Calculated properties

CuNi₃O₄ (space group C2/m) by r²SCAN → ρ_calc 6.84 g/cc, cohesive energy of the solid 4.70 eV/atom
KP₅ (space group Imm2) by r²SCAN → ρ_calc 1.84 g/cc, formation energy ΔE_cp relative to the most competing phases 109 meV/atom, cohesive energy of the solid 3.17 eV/atom
Sr₃BN₃ (space group P4/mmm) by r²SCAN → ρ_calc 4.27 g/cc, formation energy ΔE_cp relative to the most competing phases -43 meV/atom, cohesive energy of the solid 4.82 eV/atom
HgPtSe₃ (space group P3̄1c) by r2SCAN+rVV10 → ρ_calc 9.10 g/cc, formation energy ΔE_cp relative to the most competing phases 58 meV/atom, cohesive energy of the solid 3.30 eV/atom